compound	symmetry	theory	result
F6MnNaNi	No. 1	r2SCAN+U	heat of formation -2.65 eV/atom
CoCuMn2Sb2	No. 129	r2SCAN meta-GGA	crystal density 7.59 g/cc; energy above the convex hull of competing phases 45 meV atom⁻¹; cohesive energy 3.49 eV/atom; DOS at the Fermi level 0.26 per eV per atom